Within PBEsol on HSE06 geometries, Mn on Al's site in wurtzite AlN (P63mc) (charge 0, spin 2, about C3v symmetry, nucleus: Al with 4 N at 1.86 to 1.90 Å, 3.13 Å from the atom with the most spin, mean of 6 alike) (remark: the isotropic part lacks core polarization) is found to have an isotropic ²⁷Al hyperfine coupling a of 5.97 MHz and an axial ²⁷Al hyperfine coupling b (A∥ = a + 2b) of 0.69 MHz. Ca on Al's site next to a vacancy of O in alpha-Al2O3 (R-3c) (charge 0, spin 1/2, about C1 symmetry, nucleus: Al with 5 O at 1.83 to 1.96 Å, with the most spin) was studied in PBEsol on HSE06 geometries (remark: the isotropic part lacks core polarization), where its isotropic ²⁷Al hyperfine coupling a equals 249 MHz and its axial ²⁷Al hyperfine coupling b (A∥ = a + 2b) equals 18.3 MHz.